{"compound": "YPt5Al", "space_group": "P4/mmm", "method": "DFT (r2SCAN)", "L* (CIELAB colour)": 80, "a* coordinate in CIELAB color space": -2, "b* coordinate in CIELAB colour space": -6, "CIELAB chroma C*": 6}
{"compound": "Mg2PdIn5", "space_group": "Cmcm, #63", "method": "DFT (r2SCAN)", "abs. cross section per particle volume (small sphere in water, 400–700 nm) [μm²/μm³]": 6.8, "abs. cross section per particle volume (small sphere in water, 700–1350 nm) [μm²/μm³]": 1.6}
{"compound": "Ca3InO", "space_group": "Pm-3m, #221", "method": "DFT (r2SCAN)", "magnetization M [μB/atom]": 0.06}
{"compound": "BaPdPtIn2", "space_group": "P4/nmm, #129", "method": "DFT (r2SCAN)", "barium 5d density of states at the Fermi energy per eV per barium atom": 0.55, "palladium 4d density of states at the Fermi energy per eV per palladium atom": 0.23, "platinum 5d density of states at the Fermi energy per eV per platinum atom": 0.27, "indium 5s density of states at the Fermi energy per eV per indium atom": 0.083, "indium 5p density of states at the Fermi energy per eV per indium atom": 0.68}
{"compound": "SrYCuTe3", "space_group": "P21/m", "method": "r²SCAN+rVV10", "mean atoms-in-molecules (AIM) charge on Sr [e]": 1.49, "mean atoms-in-molecules (AIM) charge on Y [e]": 1.85, "mean atoms-in-molecules (AIM) charge on Cu [e]": 0.16, "mean atoms-in-molecules (AIM) charge on Te [e]": -1.17}
{"compound": "ordered W0.5Mo0.5Cr7", "space_group": "P4/mmm, #123", "method": "DFT (r2SCAN)", "ρλ product along the least favorable axis [×10⁻¹⁶ Ω m²]": 43.3, "transport spin polarization [%]": 13}
{"compound": "CeP6N12H4", "space_group": "Fmm2, #42", "method": "DFT (r2SCAN)", "magnetization [T]": 0.094, "spin polarisation at the Fermi level [%]": 71}
{"compound": "Pt2VSe3", "space_group": "P2_1/m, #11", "method": "r²SCAN+rVV10", "heat of formation [eV/atom]": -0.38}
{"compound": "Zr4Fe4Ge7", "space_group": "I4/mmm, #139", "method": "DFT (r2SCAN)", "heat of formation [eV/atom]": -0.51}
{"compound": "LaNiPdSbAs", "space_group": "P4/nmm", "method": "DFT (r2SCAN)", "DOS at E_F [per eV per atom]": 0.36}
{"compound": "KPaO2Se", "space_group": "P4mm, #99", "method": "DFT (r2SCAN)", "conduction-band effective mass [m0]": 15.00}
{"compound": "CsCaHfF7", "space_group": "Cmcm", "method": "r²SCAN+SOC", "r2SCAN+SOC band gap [eV]": 7.55}
{"compound": "IrGa2", "space_group": "Pnma, #62", "system": "193Ir Mössbauer spectrum", "method": "DFT (r2SCAN)", "Ir Mössbauer shift δ (w.r.t. Ir metal) [mm/s]": -0.53}
{"compound": "Zr4IrAl", "space_group": "I422, #97", "method": "DFT (r2SCAN)", "DOS at E_F [per eV per atom]": 0.78}
{"compound": "Zn2(O2)F4", "space_group": "C2/m, #12", "method": "r²SCAN+rVV10", "valence-band density-of-states effective mass [m0]": 12, "hole effective density of states (Nv) at 300 K [cm^-3]": 1.1e+21, "separation of the two highest valence bands in the VBM spin channel [eV]": 0.18}
{"compound": "Cu3Ag", "space_group": "Pmmm, #47", "method": "DFT (r2SCAN)", "unscreened free-carrier plasma energy ħω_p [eV]": 8.60, "lowest bare plasma energy over all polarisations [eV]": 8.42, "Q_LSP (−ε′/ε″) at 633 nm": 1.8, "opaque-surface solar absorptance α_sol [%]": 18, "T_vis of a 10 nm film [%]": 43, "spectral width of the hyperbolic regime [eV]": 0.00}
{"compound": "ZrAu", "space_group": "P4/mmm, #123", "method": "DFT (r2SCAN)", "average Bader volume of Zr [Å³]": 14.9, "average Bader volume of Au [Å³]": 24.4}
{"compound": "CsK2CeF6", "space_group": "R3, #146", "method": "hybrid DFT (HSE06)", "max. abs. magnetic moment per Ce atom (within atomic spheres) [μ_B]": 0.93}
{"compound": "YMg4Ga2", "space_group": "P4_2/mnm, #136", "method": "DFT (r2SCAN)", "heat of formation [eV/atom]": -0.28}
{"compound": "Cu2MgSiSe2S2", "space_group": "Fmm2, #42", "method": "DFT (r2SCAN)", "conduction-band effective mass [m0]": 0.25}
{"compound": "Ba2MnReO6", "space_group": "Fm-3m", "method": "hybrid DFT (HSE06)", "computed minimum vertical gap between the valence and conduction bands [eV]": 1.20}
{"compound": "CuZnP2O7", "space_group": "P-1", "method": "r²SCAN+U", "Néel point [K]": 8.0, "molecular-field ordering temperature [K]": 14, "paramagnetic Curie temperature θ_p [K]": -13, "magnon bandwidth W [meV]": 7.6, "maximum spin-wave velocity [km s⁻¹]": 5.5, "min. magnon speed [km s⁻¹]": 0.76}
{"compound": "TlCuSbTe3", "space_group": "P2_1/m, #11", "method": "r²SCAN+rVV10", "Sb-site V_zz [×10²¹ V/m²]": 2.54, "EFG asymmetry (Sb)": 0.25, "magnitude of C_Q(Sb) [MHz]": 33.4, "highest nuclear quadrupole resonance frequency of antimony [MHz]": 9.90}
{"compound": "TiWRh6", "space_group": "P4/mmm, #123", "method": "DFT (r2SCAN)", "titanium 3d density of states at the Fermi energy per eV per titanium atom": 0.25, "tungsten 5d density of states at the Fermi energy per eV per tungsten atom": 0.26, "rhodium 4d density of states at the Fermi energy per eV per rhodium atom": 0.47}
{"compound": "PtAuSn2", "space_group": "P-3m1, #164", "method": "DFT (r2SCAN)", "reflectivity for light of wavelength 450 nm [%]": 65, "reflectivity for light of wavelength 550 nm [%]": 71, "reflectivity for light of wavelength 633 nm [%]": 68, "reflectivity for light of wavelength 650 nm [%]": 67}
{"compound": "CaCu2Si2", "space_group": "I4/mmm", "method": "DFT (r2SCAN)", "ε″ (interband, 0.5 eV)": 20, "ε″ (interband, 0.75 eV)": 24, "ε″ (interband, 1 eV)": 16, "ε″ (interband, 1.25 eV)": 12, "ε″ (interband, 1.5 eV)": 9.5, "ε″ (interband, 2 eV)": 6.7}
{"compound": "barium oxide chloride", "space_group": "P6_3mc, #186", "method": "hybrid DFT (HSE06)", "computed electronic band gap [eV]": 5.96}
{"compound": "Cs3Mg2CdF9", "space_group": "P-3m1, #164", "method": "r²SCAN+SOC", "spin splitting ΔE_VB [meV]": 0.00, "k-linear spin-splitting coefficient of the valence band [eV Å]": 0.00, "energy separation of the spin-split conduction bands [meV]": 0.00, "spin-splitting strength α in the conduction band [eV Å]": 0.00}
{"compound": "Ta4SiC2", "space_group": "Cmcm", "method": "DFT (r2SCAN)", "DOS at E_F [per eV per atom]": 0.30}
{"compound": "La3MnGaSe7", "space_group": "P63", "method": "r²SCAN+rVV10", "magnetization M [μB/atom]": 0.00}
{"compound": "alpha-ThSi2-type lanthanum digermanide", "method": "DFT (r2SCAN)", "magnitude of C_Q(Ge) [MHz]": 49.6, "highest nuclear quadrupole resonance frequency of germanium [MHz]": 8.26}
{"compound": "Pd5Se", "space_group": "C2/m, #12", "method": "DFT (r2SCAN)", "electron occupation of the 4d subshell per palladium atom": 9.3, "centre of gravity of the occupied Pd 4d states with respect to the Fermi energy [eV]": -2.53, "electron occupation of the 4p subshell per selenium atom": 4.0, "centre of gravity of the occupied Se 4p states with respect to the Fermi energy [eV]": -5.75}